Computed values

According to PBE, indium titanate (In₂TiO₅) (Imm2) has a theoretical band gap Eg of 2.28 eV.

At the evGW0 level, Ba2PCl (R-3m) shows a theoretical band gap Eg of 2.34 eV.

According to HSE06, Sr₃SnSe₂S₂ (Fmm2) has a theoretical band gap Eg of 1.65 eV.

According to HSE06, TmAg₂AsS₄ (P2) (remark: 4f levels left out) has a theoretical band gap Eg of 1.28 eV.

At the HSE06 level, YSnSbO₆ (P2₁/c) shows a theoretical band gap Eg of 3.32 eV.

At the HSE06+D3 level, germanium monohydride (GeH) (P6₃/mmc) shows a theoretical band gap Eg of 1.92 eV.

At the HSE06 level, NbNBr2 (Imm2) shows a theoretical band gap Eg of 1.46 eV.

According to PBEsol, BaTlGeH (P3m1) has a theoretical band gap Eg of 0.38 eV.